Calculated properties

A vacancy of Si next to interstitial H in 3C-SiC [F-43m] (3C polytype, charge -1, spin 1, about C3v symmetry) was studied in r²SCAN on HSE06 geometries, where its total carbon spin population equals 1.91 electrons, its total hydrogen spin population equals 0.03 electrons and its total silicon spin population equals 0.06 electrons.